Simulation summary

DFT-r2SCAN gives a Si vacancy near the interface of SiO2 on Si0.75Ge0.25(001) strained to Si (5.0 Å into the Si0.75Ge0.25 from interface 1, at a site bonded to 1 Ge + 3 Si) (remark: one site in one model; shallow levels aren't counted; a nearby site is lower; a lower state of another sort isn't counted) a stable defect charge at E_F − E_V = 0, with E_V that of Si₀.₇₅Ge₀.₂₅ of 0.00 e and an equilibrium charge state with E_F at the conduction band edge of Si₀.₇₅Ge₀.₂₅ of -2 e.